MnBi2Se2Te2 (space group R-3m), sheet, 1 layer / DFT-LDA / E_vac − E_CBM: 4.06 eV
Pb6S5Se (space group P-3m1, No. 164), (10-10) face, thickness t = 7.4 Å / GGA-PBE / E_vac − E_CBM: 4.10 eV
LaLuO3 (space group P3m1), (11-20) surface, 3.8 Å film / GGA-PBE / E_vac − E_CBM: 1.65 eV
stolzite (lead(II) tungstate), (001) face, thickness t = 11.9 Å / PBE0@PBE / E_vac − E_CBM: 3.29 eV
ordered Hf0.5Ti0.5O2, slab cut parallel to the (001) plane, around 7 Å in thickness, indices relative to the ordered structure's axes / TPSS / E_vac − E_CBM: 4.00 eV
gallium(II) telluride, two-dimensional (2D) nanosheet / GGA-PBE / E_vac − E_CBM: 3.74 eV
orthorhombic indium monosulfide, (001) face, thickness t = 5.9 Å / HSE / E_vac − E_CBM: 4.60 eV
zinc-blende titanium monocarbide (space group F-43m, No. 216), (110) face, thickness t = 10.0 Å / DFT-LDA / E_vac − E_CBM: 3.68 eV
MgGeO2 (space group Pnma), (001) surface, 15.1 Å film / DFT-LDA / E_vac − E_CBM: 3.99 eV
ordered LiTa0.5Nb0.5O3 (space group R-3, No. 148), (11-20) face, thickness t = 7.7 Å / GGA-PBE / E_vac − E_CBM: 4.21 eV
metacinnabar (mercuric sulfide), (110) face, thickness t = 12.5 Å / HSE03 / E_vac − E_CBM: 4.90 eV
GeC (space group P-6m2), sheet, 1 layer / AM05 / E_vac − E_CBM: 2.72 eV
CuAgF4 (space group P21/c, No. 14), (001) face, thickness t = 5.3 Å / DFT-LDA / E_vac − E_CBM: 6.85 eV
CdZnSeTe (space group P3m1), (11-20) surface, 6.5 Å film / PBE+D3(BJ) / E_vac − E_CBM: 3.82 eV
gallium(II) chloride (space group Pnna, No. 52), (001) face, thickness t = 9.5 Å / GGA-PBEsol / E_vac − E_CBM: 3.25 eV
GaIn2NAs2 (space group Imm2, No. 44), (100) face, thickness t = 3.9 Å / GGA-PBE / E_vac − E_CBM: 3.80 eV